## PrSF in P4/nmm, (100) surface, 3.9 Å slab
HSE06 results
max. atomic spin moment ms: 1.926 Bohr magnetons

## Pu2O2S in P-3m1
HSE06 results
max. atomic spin moment ms: 4.932 Bohr magnetons

## U3Pd3Sb4 in I-43d
mTASK results
remark: doubtful: the moment doesn't fit the electron count, so bands are partly filled on this k-mesh
max. atomic spin moment ms: 2.250 Bohr magnetons

## fluorite NpO2
PBEsol+U results
max. atomic spin moment ms: 2.658 Bohr magnetons

## PaCl4, (001) film, about 8 Å thick
SCAN+rVV10 results
max. atomic spin moment ms: 1.128 Bohr magnetons

## AgMnSnSe4 in Imma
HISS results
max. atomic spin moment ms: 4.045 Bohr magnetons

## InVO4-I, C_O (site 4 of 5), sublattice concentration 1/16
mBEEF results
remark: doubtful: differences from other cells or methods may come from unequal k-meshes, smearings or other settings
max. atomic spin moment ms: 0.752 Bohr magnetons

## Mg2Sc2MnS6, (110) thin film, approximately 10 Å thick, indexed in the ordered unit cell, with Te on the outermost S sites
HSE06 results
max. atomic spin moment ms: 4.445 Bohr magnetons